DFT results

LDA gives ordered HgSe0.4Te0.6 (I-4m2) an elastic stiffness coefficient c44 of 19.90 GPa, a Poisson's ratio from the Hill-averaged bulk and shear moduli of 0.372, an aggregate compressional wave velocity VP of 2.909 km/s, a polycrystalline transverse sound velocity of 1.313 km/s and a Debye characteristic temperature from elastic data of 139.5 K.
PBE gives CuCo2AlO4 (C2/m) an E_f of -1.0 eV per atom.
PBEsol+D3 predicts that Cs2PbO3 (Cmc2_1) has an electron effective mass of 0.45 m_e.
GW (G₀W₀@PBE) gives PbSbAsO6 (P312) a calculated Eg of 3.6 eV.